Task: estimate the HSE06 ΔSCF on r2SCAN+rVV10 geometries result for a surface Hf atom (bonded to 5 O, and to O of the adsorbate; 3.1 Å below the adsorbate-free surface's top heavy atom) beside reacted CO2 (turned into CHO3 (with OH from the slab, on Hf)) on HfO2 (amorphous, 6.7 surface OH per nm²) (at a coverage of 0.84/nm²) (remark: its lab check passed, but had no case like this; one small patch, and a learned potential made the glass; other products may be lower; less sure for a transition metal in a compound).
Answer: Hf 4f7/2 core-level shift with respect to the substrate line 0.53 eV